Task: estimate the HSE06+D3 result for Mg₂Al₂S₅ (P3̄m1) (temperature: 300).
Answer: highest principal lattice thermal conductivity at room temperature from the Peierls–Boltzmann equation with the HSE06 hybrid functional 16.73 W/(m K), average isotopically pure lattice thermal conductivity at room temperature (BTE, HSE06) 12.04 W/(m K), fractional four-phonon scattering rate Γ4/Γ_tot of heat-carrying phonons at room temperature from the HSE06 Boltzmann transport equation (BTE) 6.0 %, thermal-conductivity-weighted median phonon mean free path at room temperature from HSE06 BTE calculations 31.5 nm, lattice thermal conductivity along the a axis at room temperature from the Boltzmann transport equation with HSE06 16.73 W/(m K) and b-axis lattice thermal conductivity at room temperature (HSE06, phonon BTE) 16.73 W/(m K)

Q: What does r²SCAN+rVV10, from the optical spectrum give for Rb₃In₃BiSb₂ (P4/nmm)?
A: The ħω_p (Drude) is 3.92 eV.